{"compound": "Re3N", "space_group": "P-6m2", "method": "DFT-r2SCAN", "unscreened plasma energy ħω_pl [eV]": 6.3, "rms Fermi velocity [×10⁶ m/s]": 0.66, "total DOS at the Fermi level (both spins) [per eV per atom]": 0.41, "λ_ep": 0.49, "transport e-ph coupling strength (λ_tr)": 0.53, "phonon energy at 50% of the integrated transport EPC strength λ_tr [meV]": 22}